DFT results

NiAl (nickel monoaluminide) in #221, freestanding [100]-oriented nanowire, 1.29 nm in diameter,, modeled as a periodic Al₁₆Ni₁₆ cell of 32 atoms by r²SCAN => average relaxation-induced bond strain with respect to the ideal as-cut geometry -1.0 %, max. NW cross-sectional width (nucleus to nucleus) 11.6 Å
Cu in Fm-3m, free-standing 0.57 nm diameter [111] nanowire, 14 atoms per repeat by r²SCAN => average relaxation-induced bond strain with respect to the ideal as-cut geometry -2.6 %, max. NW cross-sectional width (nucleus to nucleus) 5.1 Å
Au (gold) in #225, freestanding [111]-oriented nanowire, 0.56 nm in diameter,, 10-atom repeat unit by r²SCAN (remark: partly reconstructed from the ideal cut) => average relaxation-induced bond strain with respect to the ideal as-cut geometry -1.4 %, max. NW cross-sectional width (nucleus to nucleus) 4.4 Å
CoSi in P213, free-standing 0.55 nm diameter [110] nanowire, 14 atoms per repeat, as Co7Si7 by r²SCAN (remark: partly reconstructed from the ideal cut; magnetic here, unlike the bulk, perhaps spuriously) => average relaxation-induced bond strain with respect to the ideal as-cut geometry -0.4 %, max. NW cross-sectional width (nucleus to nucleus) 4.9 Å